Computed values

Within PBEsol, GaSb (space group P2/m) is found to have an average nearest-neighbor distance at the 12-coordinate Sb site of 3.188 Å.